DFT results

At the ωB97M-V/SMD//B3LYP-D4 with no outer waters level, the aqueous [Au(C2O4)(H2O)2]⁺ ion (square planar, singlet, ligand bound by 2 carboxyl O; ligand, in any protonation state: oxalate) shows a WBI of the Au–O bond to the ligand's carboxyl group of 0.49 and a Wiberg bond index (WBI) of the Au–water bond of 0.32.